[DFT-HSE06] NbVMo4 (P21/m), +2.4% biaxial strain in the (001) plane, other dimensions held: theoretical energy gap = 0.00 eV